DFT results

tetragonal LaRhSi [P4/nmm, no. 129] was studied in DFT-PBE, where its volume per atom equals 21 Å3/atom.

Within DFT-r2SCAN, NaCr5Se8 [C2/m] is found to have a site magnetic moment (max.) of 3.42 Bohr magnetons, a μ_0M_s of 0.60 T and an unsigned degree of spin polarisation at EF of 92 %.